Simulation summary

InGa3Te2S2 in Cm, no. 8 / rVV10 / volume: 28.1 Å³ per atom